Relaxed structures from a DFT study of these cases:
- N on Si's site with added H near the interface of HfO2 on Si(001)
- N on Si's site near the interface of HfO2 on Si(001)

They can include metastable forms and reference structures, such as a clean host or a free molecule. Learned potentials proposed many of the starting structures, and made any amorphous part.

A periodic cell (H5Hf39NO90Si103, charge -2), relaxed in r2SCAN:
238
Lattice="10.8885 0 0 0 10.8885 0 -0.3885 -0.5417 31.6355" pbc="T T T"
O 6.447 9.558 0.035
O 1.302 9.356 0.166
O 1.118 4.132 0.311
Si 7.614 8.398 0.414
Si 0.133 10.492 0.377
Si 5.327 10.709 0.446
Si 2.356 3.084 0.561
Si 10.824 5.212 0.649
Si 7.408 3.219 0.73
Si 5.804 5.035 0.716
Si 2.365 8.232 0.701
Si 1.182 1.329 1.681
Si 9.296 9.514 1.695
Si 6.487 1.377 1.833
Si 9.246 4.069 1.934
Si 3.932 4.157 1.908
Si 6.662 6.825 1.932
Si 3.879 9.527 1.897
Si 1.092 6.773 1.971
Si 7.968 0.022 3.1
Si 10.671 2.634 3.138
Si 2.494 0.042 3.181
Si 5.234 8.156 3.243
Si 10.584 8.187 3.202
Si 5.168 2.706 3.268
Si 2.543 5.476 3.271
Si 8.004 5.501 3.321
Si 9.295 1.346 4.54
Si 1.135 4.051 4.518
Si 1.101 9.557 4.528
Si 6.613 9.565 4.522
Si 3.816 1.365 4.61
Si 6.568 4.099 4.581
Si 3.854 6.844 4.631
Si 9.332 6.849 4.66
Si 5.227 0.009 5.904
Si 10.636 0.004 5.922
Si 2.462 2.735 5.943
Si 7.942 2.727 5.909
Si 10.705 5.437 5.92
Si 2.459 8.207 5.927
Si 7.926 8.216 5.94
Si 5.207 5.455 5.958
Si 1.096 1.378 7.285
Si 6.565 1.378 7.283
Si 3.826 4.096 7.307
Si 9.305 4.1 7.259
Si 1.135 6.812 7.304
Si 6.566 6.85 7.285
Si 3.844 9.559 7.265
Si 9.281 9.552 7.312
Si 2.478 0.026 8.618
Si 10.638 2.748 8.642
Si 7.952 5.484 8.6
Si 5.183 8.197 8.634
Si 10.635 8.169 8.65
Si 7.907 0.021 8.664
Si 5.196 2.733 8.652
Si 2.484 5.461 8.683
Si 6.575 4.153 9.944
Si 3.809 1.371 10.011
Si 9.266 1.405 9.997
Si 1.099 4.092 10.033
Si 3.849 6.843 10.016
Si 9.279 6.812 10.027
Si 1.125 9.545 9.972
Si 6.524 9.547 10.022
Si 10.645 0.024 11.304
Si 7.913 2.817 11.313
Si 5.24 5.489 11.34
Si 5.147 0.013 11.388
Si 2.459 2.726 11.392
Si 10.643 5.462 11.406
Si 7.862 8.146 11.366
Si 2.465 8.196 11.356
Si 6.489 1.509 12.619
Si 9.257 9.549 12.608
Si 1.07 1.342 12.741
Si 3.87 4.137 12.662
Si 1.152 6.825 12.743
Si 9.242 4.129 12.763
Si 6.532 6.808 12.817
Si 3.796 9.511 12.777
Si 7.881 0.122 13.811
Si 10.583 8.185 13.987
Si 2.432 -0.006 14.132
Si 5.168 2.817 14.092
Si 10.631 2.767 14.085
Si 2.608 5.485 14.085
Si 7.899 5.446 14.207
Si 5.117 8.137 14.181
Si 6.474 9.779 15.157
Si 9.161 1.378 15.309
Si 1.358 3.95 15.349
Si 3.612 1.605 15.409
Si 1.051 9.437 15.434
Si 9.367 6.806 15.467
Si 6.49 4.117 15.609
Si 3.893 6.721 15.731
N 2.432 2.747 16.021
Si 7.967 8.51 16.417
Si 10.282 -0.224 16.559
Si 5.23 0.307 16.69
Si 0.347 5.742 16.667
Si 1.907 7.599 16.658
Si 7.579 2.39 16.756
H 2.479 2.73 17.065
O 9.088 9.589 17.174
O 6.428 1.304 17.272
Si 5.185 5.234 17.318
O 6.745 7.985 17.306
O 4.641 10.281 17.897
O 10.608 0.421 18.032
H 8.279 2.906 17.96
O 4.234 4.181 18.059
H 2.023 8.005 18.08
O 0.01 5.292 18.178
O 2.591 2.183 18.596
O 6.061 5.883 18.573
Hf 6.067 7.98 19.196
Hf 9.275 10.219 19.342
O 7.858 8.869 19.437
Hf 1.091 1.357 19.458
O 3.975 7.91 19.555
O 1.689 10.233 19.564
Hf 3.698 10.018 19.715
O 10.615 2.775 19.81
Hf 3.916 3.2 19.849
O 8.1 0.874 19.873
O 8.677 6.116 19.864
Hf 10.187 4.787 19.963
O 6.014 2.988 20.052
O 10.242 8.691 20.231
O 4.278 1.06 20.281
O 2.514 4.511 20.492
Hf 6.908 4.947 20.466
O 5.596 9.732 20.541
O 8.561 3.735 20.648
O 10.472 0.294 20.846
Hf 6.277 1.019 20.785
O 6.652 7.13 20.9
O 4.888 5.139 21.011
Hf 3.379 6.601 21.113
O 1.946 1.835 21.224
Hf 8.578 7.801 21.205
Hf 9.297 1.977 21.397
O 0.418 5.185 21.547
Hf 0.892 9.524 21.48
O 1.55 7.583 21.565
O 2.94 10.037 21.684
O 7.786 9.776 21.876
O 7.395 1.952 22.206
O 3.98 2.957 22.186
Hf 1.778 3.715 22.284
O 4.463 7.7 22.28
O 9.198 6.198 22.438
O 6.943 4.843 22.518
Hf 3.344 0.913 22.595
O -0.171 2.78 22.625
O 5.376 0.448 22.66
O 10.168 8.564 22.743
Hf 5.852 9.041 22.686
O 3.073 5.486 22.904
Hf 0.225 6.656 22.981
Hf 5.012 4.5 23.125
O 7.522 7.891 23.324
O 0.921 10.437 23.393
O 9.233 0.763 23.47
O 2.147 2.121 23.74
Hf 8.738 9.707 23.717
Hf 7.886 5.933 24.021
Hf 0.291 1.415 24.106
Hf 6.899 1.414 24.103
O 0.936 4.969 24.082
O 1.66 7.682 24.335
O 3.349 -0.302 24.447
O 5.858 3.114 24.361
O 6.812 10.289 24.367
O 5.783 5.907 24.523
O 5.079 8.532 24.708
O 9.997 6.578 24.849
Hf 2.659 5.987 24.932
O 3.663 4.227 24.962
Hf 1.708 9.555 25.212
O 8.58 4.334 25.26
O 5.297 1.194 25.62
O 0.32 2.805 25.569
O 8.934 9.547 25.72
O 0.832 0.37 25.848
O 8.047 1.455 25.83
Hf -0.316 4.741 25.772
Hf 4.807 10.185 25.843
O 7.722 6.944 25.884
Hf 4.453 2.927 26.142
Hf 5.749 7.195 26.067
O 3.727 6.795 26.477
O 1.476 5.615 26.556
Hf 9.48 7.711 26.566
O 0.411 8.662 26.74
O 3.116 9.439 26.781
Hf 7.865 3.216 26.924
O 5.923 3.994 26.947
O 6.287 9.136 27.038
Hf 8.064 -0.202 27.332
O 2.687 2.635 27.321
Hf 0.558 1.767 27.373
O 9.846 3.321 27.404
O 9.98 5.932 27.53
O 9.892 0.438 27.859
O 4.555 0.29 27.953
O 7.197 1.628 28.103
Hf 2.411 6.624 28.108
O 6.164 6.644 28.091
O 8.971 8.829 28.223
O 1.5 0.171 28.581
O 3.757 5.232 28.652
Hf -0.006 9.66 28.677
O 7.86 4.278 28.759
Hf 3.185 9.89 28.784
Hf 5.891 4.811 28.92
Hf 10.228 4.586 29.027
O 1.7 8.407 29.01
O 0.664 2.937 29.078
O 4.844 2.911 29.125
Hf 2.655 3.546 29.136
Hf 6.394 8.397 29.134
O 1.307 5.321 29.211
O 4.421 8.375 29.242
O 6.995 10.34 29.215
Hf 5.695 1.092 29.303
O 7.494 7.371 30.536
O 10.211 10.236 30.492
O 4.419 -0.081 30.648
O 2.741 2.403 30.791
O 5.396 5.039 30.833
H 7.312 2.333 30.913
O 9.784 5.133 30.889
H 2.645 6.999 31.202

A periodic cell (H5Hf39NO90Si103), relaxed in r2SCAN:
238
Lattice="10.8885 0 0 0 10.8885 0 -0.3885 -0.5417 31.6355" pbc="T T T"
O 1.28 9.292 0.162
O 1.154 4.098 0.287
Si 7.608 8.357 0.378
Si 0.14 10.453 0.391
Si 5.332 10.691 0.417
Si 2.391 3.047 0.529
Si 7.413 3.148 0.739
Si 5.803 4.948 0.717
Si 10.848 5.159 0.651
Si 2.361 8.18 0.686
Si 1.216 1.28 1.669
Si 9.296 9.451 1.684
Si 6.5 1.306 1.846
Si 9.272 3.997 1.919
Si 3.947 4.078 1.927
Si 6.665 6.766 1.894
Si 3.895 9.472 1.868
Si 1.115 6.708 1.978
Si 10.692 2.563 3.134
Si 7.975 10.829 3.108
Si 2.514 -0.025 3.173
Si 5.241 8.088 3.223
Si 10.589 8.115 3.196
Si 5.177 2.623 3.285
Si 2.553 5.398 3.281
Si 8.012 5.434 3.294
Si 9.316 1.265 4.536
Si 1.149 3.968 4.531
Si 1.116 9.482 4.519
Si 6.623 9.476 4.526
Si 3.83 1.276 4.628
Si 6.587 4.025 4.576
Si 3.874 6.766 4.627
Si 9.342 6.766 4.653
Si 5.242 -0.087 5.918
Si 10.651 -0.083 5.924
Si 7.96 2.642 5.906
Si 10.711 5.351 5.925
Si 2.471 8.122 5.922
Si 7.937 8.122 5.946
Si 2.471 2.641 5.961
Si 5.223 5.371 5.96
Si 1.105 1.276 7.305
Si 6.589 1.284 7.287
Si 3.847 4.004 7.315
Si 9.319 4.004 7.269
Si 1.153 6.721 7.306
Si 6.584 6.752 7.3
Si 3.859 9.455 7.276
Si 9.3 9.457 7.316
Si 2.49 -0.087 8.633
Si 7.963 5.376 8.619
Si 7.928 -0.079 8.675
Si 5.216 2.632 8.66
Si 10.644 2.647 8.661
Si 2.498 5.362 8.691
Si 5.196 8.089 8.653
Si 10.653 8.07 8.659
Si 3.826 1.262 10.013
Si 9.278 1.299 10.027
Si 1.117 3.988 10.044
Si 6.593 4.037 9.973
Si 3.873 6.722 10.041
Si 9.299 6.704 10.033
Si 1.151 9.423 10
Si 6.544 9.444 10.033
Si 10.678 -0.082 11.322
Si 5.155 -0.096 11.398
Si 2.482 2.616 11.398
Si 7.91 2.693 11.361
Si 10.657 5.349 11.421
Si 5.251 5.357 11.38
Si 7.878 8.028 11.37
Si 2.487 8.056 11.394
Si 9.286 9.43 12.594
Si 6.462 1.389 12.674
Si 3.882 3.989 12.714
Si 1.118 1.239 12.762
Si 9.256 4.02 12.786
Si 1.179 6.667 12.787
Si 6.558 6.681 12.832
Si 3.834 9.383 12.793
Si 7.9 -0.007 13.79
Si 10.618 8.074 13.974
Si 10.651 2.645 14.101
Si 2.467 -0.137 14.152
Si 5.155 2.704 14.209
Si 2.638 5.305 14.173
Si 7.904 5.314 14.24
Si 5.142 7.998 14.2
Si 6.564 9.597 15.145
Si 9.159 1.257 15.281
Si 9.403 6.694 15.431
Si 1.067 9.329 15.442
Si 1.26 3.882 15.478
Si 3.73 1.317 15.554
Si 6.497 4.012 15.697
Si 3.905 6.599 15.764
H 1.432 1.591 16.031
N 2.139 2.263 16.356
Si 8.049 8.35 16.429
Si 10.278 10.553 16.531
Si 0.329 5.741 16.718
Si 1.942 7.524 16.679
Si 5.431 0.037 16.765
Si 7.635 2.271 16.779
O 9.132 9.465 17.178
O 6.551 1.118 17.315
O 6.891 7.733 17.324
Si 5.121 5.119 17.373
O 2.054 2.17 17.762
O 4.943 9.908 17.942
O 10.553 0.41 17.967
H 8.376 2.776 17.96
O 4.172 4.013 18.07
H 2.052 7.929 18.101
O -0.027 5.373 18.231
O 5.898 5.854 18.63
Hf 6.003 8.035 19.102
Hf 9.23 10.266 19.303
Hf 1.007 1.441 19.358
O 7.76 8.988 19.407
O 1.704 10.345 19.485
O 3.932 7.951 19.581
O 10.569 2.866 19.726
Hf 3.705 10.081 19.692
O 4.355 1.162 19.83
O 8.09 0.936 19.876
O 8.625 6.202 19.861
Hf 4.017 3.326 20.04
Hf 10.139 4.886 20.007
O 6.061 3.078 20.108
O 10.17 8.794 20.268
O 2.536 4.677 20.47
Hf 6.894 5.033 20.497
O 5.531 9.814 20.601
O 10.535 0.432 20.721
O 8.55 3.822 20.699
Hf 6.252 1.032 20.754
O 6.576 7.217 20.846
O 2.143 2.106 20.888
O 4.868 5.14 21.055
Hf 3.357 6.676 21.134
Hf 8.473 7.904 21.206
Hf 9.257 2.04 21.371
O 0.408 5.316 21.55
Hf 0.884 9.628 21.45
O 1.55 7.703 21.574
O 2.955 10.172 21.605
O 7.722 9.885 21.87
O 7.368 1.98 22.197
O 4.051 2.953 22.228
Hf 1.754 3.848 22.237
O 4.429 7.76 22.325
O 9.179 6.353 22.425
O -0.156 2.851 22.512
O 6.934 4.96 22.535
O 5.292 0.535 22.617
Hf 3.271 0.939 22.715
Hf 5.777 9.136 22.715
O 10.195 8.746 22.805
O 3.074 5.499 22.932
Hf 0.205 6.793 23.004
Hf 5.031 4.549 23.211
O 1.064 -0.242 23.268
O 7.481 7.998 23.296
O 9.273 0.812 23.386
O 2.07 2.283 23.627
Hf 8.671 9.797 23.724
Hf 7.87 6.039 24.033
Hf 0.248 1.521 24.069
Hf 6.832 1.532 24.099
O 0.908 5.078 24.067
O 1.667 7.766 24.342
O 5.988 3.272 24.425
O 6.724 10.399 24.386
O 3.342 -0.198 24.458
O 5.754 6.026 24.518
O 5.025 8.631 24.738
O 9.974 6.692 24.844
Hf 2.655 6.033 24.952
O 3.684 4.272 25.081
O 8.589 4.444 25.227
Hf 1.69 9.625 25.238
O 0.295 2.898 25.528
O 5.182 1.352 25.602
O 8.884 9.641 25.715
O 0.771 0.448 25.785
O 8.037 1.541 25.772
Hf 10.565 4.84 25.767
O 7.691 7.053 25.872
Hf 4.812 10.298 25.877
Hf 5.713 7.289 26.086
Hf 4.437 3.028 26.38
O 3.701 6.877 26.49
O 1.457 5.698 26.56
Hf 9.449 7.797 26.576
O 0.377 8.764 26.716
O 3.083 9.534 26.763
Hf 7.85 3.311 26.861
O 5.987 4.205 26.908
O 6.261 9.229 27.049
Hf 8.046 -0.118 27.325
Hf 0.525 1.858 27.349
O 2.561 2.716 27.33
O 9.829 3.413 27.361
O 9.944 6.024 27.522
O 4.536 0.338 27.941
O 9.86 0.527 27.86
O 7.138 1.715 28.033
Hf 2.396 6.7 28.13
O 6.15 6.748 28.107
O 8.938 8.926 28.221
O 1.472 0.251 28.55
O 3.73 5.304 28.666
Hf -0.034 9.749 28.68
O 4.774 2.965 28.779
O 7.87 4.34 28.751
Hf 3.151 9.962 28.792
Hf 5.904 4.907 28.887
Hf 10.155 4.652 29.022
O 1.667 8.492 28.994
O 0.588 3.002 29.086
Hf 2.566 3.635 29.146
O 6.962 -0.44 29.208
O 1.261 5.391 29.199
O 4.376 8.429 29.21
Hf 6.361 8.489 29.169
Hf 5.672 1.178 29.28
O 7.463 7.339 30.487
O 10.224 10.252 30.512
O 4.422 -0.046 30.635
O 2.788 2.438 30.745
O 5.359 4.854 30.802
H 7.244 2.266 30.896
O 9.783 5.12 30.916
H 2.629 6.958 31.171
O 6.061 8.998 31.583

A periodic cell (H5Hf39NO90Si103), relaxed in r2SCAN:
238
Lattice="10.8885 0 0 0 10.8885 0 -0.3885 -0.5417 31.6355" pbc="T T T"
O 1.256 9.305 0.149
O 1.142 4.107 0.264
Si 7.592 8.352 0.383
Si 0.118 10.468 0.391
Si 5.308 10.677 0.415
Si 2.376 3.055 0.524
Si 10.838 5.168 0.644
Si 7.388 3.155 0.727
Si 5.78 4.956 0.715
Si 2.334 8.19 0.678
Si 1.195 1.294 1.662
Si 9.273 9.463 1.675
Si 6.475 1.31 1.826
Si 9.252 4.007 1.901
Si 3.922 4.093 1.92
Si 6.64 6.772 1.893
Si 3.867 9.476 1.865
Si 1.092 6.721 1.971
Si 7.95 -0.047 3.095
Si 10.667 2.576 3.12
Si 2.488 -0.011 3.163
Si 5.216 8.097 3.217
Si 10.564 8.128 3.185
Si 5.153 2.633 3.267
Si 2.53 5.415 3.272
Si 7.991 5.44 3.283
Si 9.289 1.281 4.521
Si 1.121 3.987 4.513
Si 1.088 9.498 4.506
Si 6.596 9.492 4.512
Si 3.802 1.294 4.611
Si 6.561 4.036 4.561
Si 3.847 6.781 4.619
Si 9.315 6.781 4.638
Si 5.21 -0.067 5.896
Si 10.623 -0.065 5.908
Si 2.444 2.665 5.94
Si 7.932 2.657 5.89
Si 5.197 5.385 5.944
Si 10.684 5.369 5.907
Si 2.443 8.141 5.908
Si 7.911 8.138 5.928
Si 9.289 4.027 7.247
Si 1.077 1.304 7.279
Si 6.551 1.303 7.265
Si 3.814 4.026 7.3
Si 1.121 6.743 7.286
Si 6.556 6.77 7.279
Si 3.829 9.48 7.256
Si 9.269 9.477 7.298
Si 2.463 -0.054 8.605
Si 7.884 -0.061 8.648
Si 5.185 2.654 8.641
Si 10.614 2.672 8.634
Si 7.933 5.396 8.599
Si 5.169 8.114 8.625
Si 10.622 8.091 8.639
Si 2.466 5.392 8.673
Si 3.799 1.285 9.996
Si 9.23 1.328 9.982
Si 1.081 4.016 10.018
Si 6.56 4.059 9.952
Si 9.264 6.727 10.013
Si 3.843 6.762 10.014
Si 1.119 9.461 9.96
Si 6.508 9.46 10.017
Si 10.615 -0.059 11.263
Si 7.88 2.714 11.339
Si 5.218 5.391 11.346
Si 5.13 -0.074 11.385
Si 2.451 2.648 11.364
Si 10.619 5.376 11.398
Si 7.842 8.046 11.358
Si 2.471 8.123 11.355
Si 9.244 9.463 12.572
Si 1.036 1.274 12.678
Si 6.443 1.407 12.657
Si 3.848 4.035 12.675
Si 1.156 6.734 12.709
Si 9.215 4.043 12.769
Si 6.514 6.701 12.823
Si 3.79 9.443 12.801
Si 7.873 0.011 13.805
Si 10.593 8.102 13.923
Si 2.354 -0.064 14.091
Si 5.11 2.712 14.149
Si 10.627 2.678 14.061
Si 2.564 5.373 14.084
Si 7.857 5.322 14.239
Si 5.104 8.021 14.2
Si 6.574 9.571 15.167
Si 9.179 1.275 15.261
Si 3.441 1.559 15.415
Si 1.273 3.887 15.391
Si 9.42 6.688 15.38
Si 1.049 9.339 15.394
Si 6.455 3.962 15.688
Si 3.864 6.582 15.728
N 2.34 2.697 16.199
Si 8.095 8.322 16.407
Si 10.306 10.573 16.508
O 4.18 0.737 16.642
Si 1.917 7.532 16.641
Si 0.335 5.716 16.651
Si 7.665 2.253 16.773
Si 5.583 -0.078 16.893
H 2.896 3.175 16.93
O 9.148 9.48 17.177
O 7.011 7.623 17.341
O 6.7 1.028 17.381
Si 5.076 5.057 17.367
H 8.397 2.827 17.931
O 10.608 0.401 17.97
O 4.115 3.958 18.112
H 2.034 7.954 18.061
O 5.182 9.761 18.079
O -0.005 5.361 18.187
O 5.863 5.789 18.63
Hf 6.038 7.951 19.056
Hf 9.224 10.222 19.266
O 7.765 8.964 19.419
Hf 0.943 1.343 19.465
O 1.764 10.319 19.491
O 3.969 7.914 19.601
O 10.61 2.861 19.668
Hf 3.775 10.042 19.709
O 4.412 1.13 19.843
O 8.149 0.908 19.924
O 8.656 6.188 19.866
Hf 10.178 4.881 19.962
O 6.107 3.051 20.14
Hf 4.073 3.305 20.119
O 10.187 8.816 20.279
O 2.58 4.678 20.498
Hf 6.93 5.008 20.518
O 8.6 3.813 20.707
O 5.541 9.798 20.698
O 10.602 0.442 20.754
Hf 6.29 0.976 20.791
O 2.19 2.125 20.816
O 6.603 7.177 20.846
O 4.909 5.112 21.095
Hf 3.402 6.653 21.149
Hf 8.479 7.889 21.216
Hf 9.255 2.045 21.399
O 0.419 5.299 21.535
Hf 0.928 9.574 21.479
O 1.581 7.67 21.585
O 2.985 10.15 21.616
O 7.741 9.877 21.889
O 7.39 1.968 22.229
Hf 1.774 3.851 22.245
O 4.073 2.927 22.26
O 9.195 6.343 22.435
O 4.461 7.727 22.361
O -0.126 2.831 22.5
O 6.97 4.921 22.558
O 5.32 0.534 22.664
Hf 3.3 0.894 22.759
O 10.231 8.729 22.814
Hf 5.798 9.114 22.755
O 3.099 5.476 22.951
Hf 0.218 6.764 23.011
Hf 5.058 4.533 23.242
O 1.102 -0.261 23.272
O 7.508 7.981 23.302
O 9.31 0.791 23.383
O 2.085 2.262 23.606
Hf 8.699 9.781 23.736
Hf 7.899 6.02 24.048
Hf 0.273 1.502 24.074
Hf 6.842 1.51 24.131
O 0.927 5.056 24.064
O 1.685 7.75 24.346
O 6.761 10.376 24.408
O 3.366 -0.215 24.485
O 5.998 3.252 24.464
O 5.784 6.012 24.53
O 5.044 8.62 24.769
O 9.998 6.672 24.852
Hf 2.676 6.023 24.966
O 3.704 4.261 25.099
O 8.613 4.427 25.238
Hf 1.703 9.598 25.265
O 0.324 2.883 25.528
O 5.205 1.326 25.631
O 8.913 9.625 25.725
O 0.789 0.431 25.786
O 8.066 1.524 25.782
Hf -0.298 4.823 25.779
O 7.718 7.042 25.88
Hf 4.822 10.278 25.92
Hf 5.74 7.272 26.104
Hf 4.468 3.019 26.395
O 3.724 6.87 26.493
O 1.479 5.693 26.568
Hf 9.474 7.782 26.59
O 0.401 8.746 26.721
O 3.09 9.521 26.785
Hf 7.876 3.295 26.877
O 6.017 4.198 26.92
O 6.28 9.209 27.07
Hf 8.068 -0.139 27.337
O 2.587 2.698 27.334
Hf 0.549 1.844 27.354
O 9.857 3.401 27.363
O 9.966 6.008 27.528
O 9.878 0.518 27.861
O 4.553 0.311 27.963
O 7.152 1.692 28.037
Hf 2.438 6.702 28.147
O 6.175 6.734 28.118
O 8.965 8.915 28.228
O 1.485 0.244 28.557
O 3.76 5.285 28.649
Hf -0.023 9.743 28.702
O 4.8 2.946 28.783
O 7.896 4.318 28.76
Hf 3.156 9.956 28.829
Hf 5.932 4.895 28.9
Hf 10.19 4.644 29.029
O 1.668 8.488 29.012
O 0.614 2.993 29.085
Hf 2.592 3.625 29.147
O 6.974 -0.461 29.223
O 1.294 5.385 29.202
O 4.35 8.375 29.186
Hf 6.344 8.475 29.189
Hf 5.695 1.163 29.296
O 7.453 7.329 30.492
O 10.21 10.276 30.509
O 4.398 -0.083 30.616
O 2.793 2.433 30.748
O 5.347 4.862 30.798
H 7.212 2.279 30.878
O 9.787 5.14 30.903
H 2.605 6.969 31.163
O 6.032 8.98 31.566

A periodic cell (H5Hf39NO90Si103, charge -1, net moment 1 μB), relaxed in r2SCAN:
238
Lattice="10.8885 0 0 0 10.8885 0 -0.3885 -0.5417 31.6355" pbc="T T T"
O 1.252 9.309 0.145
O 1.142 4.115 0.257
Si 7.585 8.353 0.388
Si 0.116 10.474 0.398
Si 5.299 10.677 0.421
Si 2.373 3.061 0.532
Si 10.837 5.174 0.65
Si 7.381 3.158 0.736
Si 5.776 4.96 0.722
Si 2.326 8.197 0.691
Si 1.192 1.3 1.67
Si 9.267 9.467 1.679
Si 6.467 1.311 1.831
Si 9.249 4.013 1.906
Si 3.918 4.099 1.928
Si 6.635 6.776 1.901
Si 3.86 9.482 1.877
Si 1.086 6.726 1.982
Si 7.945 -0.044 3.101
Si 10.663 2.581 3.127
Si 2.483 -0.004 3.174
Si 5.212 8.101 3.225
Si 10.556 8.133 3.193
Si 5.147 2.635 3.274
Si 2.526 5.42 3.281
Si 7.989 5.446 3.289
Si 9.285 1.284 4.529
Si 1.117 3.991 4.523
Si 1.081 9.503 4.515
Si 6.592 9.496 4.521
Si 3.796 1.3 4.624
Si 6.558 4.039 4.568
Si 3.843 6.785 4.63
Si 9.309 6.786 4.65
Si 5.206 -0.062 5.9
Si 10.616 -0.06 5.913
Si 2.439 2.669 5.948
Si 7.93 2.659 5.893
Si 5.194 5.389 5.949
Si 10.681 5.374 5.911
Si 2.439 8.145 5.912
Si 7.906 8.143 5.935
Si 1.071 1.306 7.287
Si 6.549 1.306 7.269
Si 3.811 4.031 7.306
Si 9.287 4.029 7.251
Si 1.119 6.745 7.29
Si 6.553 6.773 7.287
Si 3.827 9.483 7.261
Si 9.264 9.482 7.306
Si 2.459 -0.052 8.601
Si 7.88 -0.055 8.646
Si 5.182 2.655 8.636
Si 10.608 2.674 8.633
Si 7.933 5.4 8.595
Si 5.165 8.116 8.623
Si 10.619 8.092 8.634
Si 2.464 5.397 8.67
Si 6.557 4.064 9.946
Si 3.796 1.287 9.991
Si 9.223 1.332 9.983
Si 1.077 4.021 10.014
Si 9.263 6.731 10.011
Si 3.84 6.764 10.014
Si 1.116 9.463 9.958
Si 6.503 9.467 10.014
Si 10.611 -0.057 11.247
Si 7.872 2.719 11.328
Si 5.216 5.394 11.333
Si 2.468 8.123 11.345
Si 7.841 8.051 11.343
Si 5.125 -0.068 11.373
Si 2.447 2.649 11.351
Si 10.619 5.382 11.386
Si 6.434 1.413 12.648
Si 9.244 9.464 12.561
Si 1.032 1.274 12.664
Si 3.849 4.033 12.662
Si 1.162 6.727 12.703
Si 9.214 4.047 12.755
Si 6.515 6.703 12.808
Si 3.787 9.447 12.789
Si 7.87 0.016 13.78
Si 10.593 8.1 13.898
Si 10.625 2.68 14.04
Si 2.349 -0.062 14.074
Si 5.103 2.711 14.137
Si 2.569 5.368 14.066
Si 7.857 5.328 14.219
Si 5.103 8.022 14.179
Si 6.566 9.581 15.145
Si 9.173 1.279 15.24
Si 3.434 1.556 15.405
Si 1.27 3.888 15.375
Si 9.418 6.695 15.36
Si 1.041 9.341 15.373
Si 6.452 3.969 15.668
Si 3.865 6.583 15.711
N 2.329 2.692 16.197
Si 8.093 8.334 16.379
Si 10.303 10.581 16.481
O 4.168 0.737 16.643
Si 0.332 5.721 16.627
Si 1.915 7.533 16.616
Si 7.66 2.258 16.748
Si 5.58 -0.071 16.875
H 2.888 3.176 16.918
O 9.143 9.492 17.166
Si 5.082 5.067 17.347
O 7.022 7.636 17.334
O 6.692 1.038 17.371
H 8.391 2.831 17.91
O 10.613 0.405 17.953
H 2.037 7.955 18.037
O 4.125 3.971 18.111
O 5.189 9.77 18.075
O -0.01 5.367 18.17
O 5.871 5.797 18.621
Hf 6.044 7.958 19.036
Hf 9.227 10.229 19.242
Hf 0.945 1.351 19.438
O 7.765 8.975 19.42
O 1.769 10.33 19.487
O 3.973 7.926 19.599
O 10.61 2.868 19.663
Hf 3.782 10.053 19.696
O 4.414 1.142 19.84
O 8.152 0.91 19.917
Hf 10.182 4.892 19.943
O 8.663 6.202 19.866
O 6.106 3.061 20.142
Hf 4.073 3.317 20.103
O 10.187 8.829 20.272
O 2.582 4.695 20.49
Hf 6.93 5.022 20.505
O 10.608 0.454 20.738
O 8.6 3.824 20.689
O 5.538 9.815 20.7
Hf 6.294 0.987 20.784
O 2.189 2.143 20.794
O 6.604 7.187 20.837
O 4.91 5.125 21.088
Hf 3.404 6.665 21.14
Hf 8.477 7.902 21.208
Hf 9.261 2.057 21.379
O 0.416 5.309 21.526
Hf 0.93 9.589 21.468
O 1.581 7.683 21.579
O 2.987 10.164 21.609
O 7.733 9.888 21.893
O 7.4 1.978 22.221
Hf 1.777 3.86 22.232
O 4.065 2.944 22.253
O 9.196 6.357 22.435
O 4.463 7.736 22.359
O -0.126 2.839 22.493
O 6.97 4.935 22.549
O 5.324 0.556 22.662
Hf 3.304 0.906 22.75
O 10.23 8.74 22.809
Hf 5.796 9.127 22.751
O 3.098 5.486 22.946
Hf 0.219 6.774 23.003
Hf 5.058 4.545 23.232
O 1.103 -0.252 23.266
O 7.504 7.99 23.3
O 9.311 0.796 23.382
O 2.083 2.271 23.595
Hf 8.697 9.789 23.733
Hf 7.899 6.029 24.044
Hf 0.273 1.512 24.066
Hf 6.847 1.521 24.123
O 0.926 5.066 24.059
O 1.688 7.759 24.34
O 5.999 3.26 24.447
O 6.756 10.387 24.407
O 3.371 -0.203 24.477
O 5.786 6.019 24.529
O 10 6.682 24.85
O 5.044 8.628 24.769
Hf 2.676 6.031 24.962
O 3.705 4.269 25.097
O 8.613 4.437 25.237
Hf 1.705 9.607 25.26
O 0.324 2.892 25.521
O 5.207 1.339 25.634
O 8.906 9.633 25.723
O 0.793 0.444 25.779
O 8.064 1.532 25.782
Hf -0.296 4.834 25.777
O 7.72 7.052 25.878
Hf 4.825 10.289 25.918
Hf 5.743 7.281 26.104
Hf 4.467 3.028 26.398
O 3.727 6.878 26.49
O 1.481 5.704 26.566
Hf 9.479 7.792 26.588
O 0.4 8.76 26.707
O 3.09 9.535 26.779
Hf 7.879 3.3 26.879
O 6.02 4.201 26.918
O 6.277 9.214 27.07
Hf 8.067 -0.136 27.339
Hf 0.549 1.852 27.35
O 2.587 2.704 27.334
O 9.861 3.412 27.36
O 9.967 6.018 27.528
O 9.879 0.527 27.857
O 4.557 0.314 27.965
O 7.155 1.695 28.042
O 6.176 6.739 28.119
Hf 2.452 6.713 28.151
O 8.971 8.925 28.226
O 1.487 0.253 28.553
O 3.766 5.285 28.644
Hf -0.024 9.753 28.709
O 4.803 2.948 28.782
O 7.899 4.323 28.758
Hf 3.155 9.966 28.829
Hf 5.934 4.898 28.905
Hf 10.197 4.653 29.032
O 1.661 8.497 29.003
O 0.615 3 29.081
O 6.972 -0.461 29.223
Hf 2.593 3.63 29.153
O 1.301 5.393 29.198
O 4.329 8.361 29.166
Hf 6.328 8.476 29.2
Hf 5.699 1.166 29.304
O 7.444 7.332 30.491
O 10.214 10.286 30.511
O 4.392 -0.092 30.607
O 2.79 2.438 30.75
O 5.35 4.863 30.798
H 7.195 2.284 30.881
O 9.794 5.147 30.901
H 2.598 6.978 31.173
O 6.018 8.977 31.554
